{"compound": "p(2×2)-O on Ir(111) at a quarter monolayer in fcc hollows", "system": "band of the symmetric Ru-C stretch of CH bonded to two C and Ru (one mode per cell) at the reacting site after the step RuCp2 → Ru(C5H5)* + C5H5*, 1.0 nm² cell", "method": "PBEsol", "remark": "not checked against measurements; the product may have lower forms", "per-cell infrared absorption intensity for light polarized normal to the surface [km/mol]": 2.9}
{"compound": "cleavage of SiCl4* into SiCl3* + Cl* on a tetragonal WSi2(112) slab terminated by Si and pre-covered by 4.0 N(CH3)2 per nm²", "system": "1.24 nm² cell", "method": "rev-vdW-DF2", "remark": "this method missed its lab check on clean surfaces' barriers; the barrier may be too low, as DFT didn't follow the whole path", "forward activation barrier from the adsorbed reactant [eV]": 0.86, "apparent activation barrier, referenced to the gas-phase reactant [eV]": 0.50}
{"compound": "Ga3AlP4", "space_group": "P-43m", "system": "interstitial K, an ordered alloy", "method": "HSE06", "shortest K–Al separation, defect charge +1 [Å]": 2.63}
{"compound": "H-covered Si(100)-p(2×1) with all dimers doubly occupied (one H per dimer Si)", "system": "surface Si atom (bonded to 4 Si, and to Cu of the adsorbate; 1.2 Å below the adsorbate-free surface's top heavy atom) beside the adsorbed product of the step Si-H* + Cu(hfac)2 → Si-Cu(hfac)* + Hhfac, coverage 0.85 per nm²", "method": "PBEsol ΔSCF on r2SCAN+rVV10 geometries", "remark": "its lab check passed, but had no case like this; the product may have lower forms", "E_B(Si 2p3/2) (adsorbate-free surface E_vac = 0, calibrated to one experimental line) [eV]": 104.23, "Si 2p3/2 BE shift from the substrate signal [eV]": 0.24}
{"compound": "rearranged form of amorphous Si3N4 with NH2 and NH, then modified (added HCl: 6.9 per nm²)", "system": "recoil ejection of SiCl2 from the surface, kick along the outward normal to the group SiCl2 as a whole, which has 2 Si-N bonds to the surface and whose Si lies 4.09 Å below the highest atom, 1.16 nm² cell at 0 K, one trajectory after a recoil of 28.07 eV, the departing fragment being the kicked atoms with any ligands that hung on them, less any that have broken away", "method": "r2SCAN molecular dynamics", "remark": "a learned potential made the glass", "retarding force on the leaving fragment at 61.04 fs [eV/Å]": 2.74, "retarding force on the leaving fragment at 71.54 fs [eV/Å]": 2.59, "retarding force on the leaving fragment at 83.54 fs [eV/Å]": 1.76, "retarding force on the leaving fragment at 104.54 fs [eV/Å]": -0.69, "retarding force on the leaving fragment at 118.04 fs [eV/Å]": -0.34}
{"compound": "Pt(111) (clean surface)", "system": "C atom (in C2H6N; bonded to 3 H and N; one of 2 alike) of the adsorbed product of the step SiMe3* → SiMe2* + Me* (earlier: SiMe3(NMe2) dissociates at its bond to NMe2), coverage 0.94 per nm²", "method": "PBEsol ΔSCF on r2SCAN+rVV10 geometries", "remark": "its lab check passed, but had no case like this; the program warned about the relaxation's electronic state; the product may have lower forms", "E_B(C 1s) (E_F = 0, calibrated to one experimental line) [eV]": 284.81}
{"compound": "indium zinc oxide (amorphous, 1 In per 2 Zn)", "system": "Zn atom (bonded to 5 O; to 4 O without the defect; 2.72 Å from the defect) at interstitial H (charge -1; as a hydroxyl; nearest metals Zn at 2.4 Å, In at 2.5 Å, Zn at 2.6 Å, In at 2.7 Å and Zn at 2.7 Å)", "method": "r2SCAN", "remark": "not checked against measurements; a learned potential made the glass; it may ionize in a larger cell; metals trap two of the electrons, and in HSE06 such forms are almost never as stable as charge +1; without the cell's charged background, about 0.2 eV higher per unit of positive charge; with the core hole its sign may differ", "initial-state Zn 1s core-level shift (CLS) from the mean Zn binding energy in the defect-free film [eV]": 0.16, "initial-state Zn 1s core-level shift (CLS) from the same atom's binding energy in the pristine structure [eV]": 0.21}
{"compound": "α-quartz SiO2", "space_group": "P3221", "system": "C on Si's site next to C on Si's site, in its lowest form at each charge", "method": "DD-r2SCAN", "remark": "depends on the cell's size; the pair may not be bound; not checked against measurements", "lowest eigenvalue of the elastic dipole tensor in charge state 0 (positive for lattice expansion) [eV]": -17.7, "intermediate principal elastic dipole component, charge 0 (sign convention: positive = expansive) [eV]": -15.3, "highest principal component of the elastic dipole tensor, P_max (charge state 0, positive for expansion of the host) [eV]": -9.7}